Simulation summary

With DFT (r2SCAN), we obtain for CaSc$_2$O$_3$ (No. 164) a formation energy per atom of -3.14 eV atom⁻¹.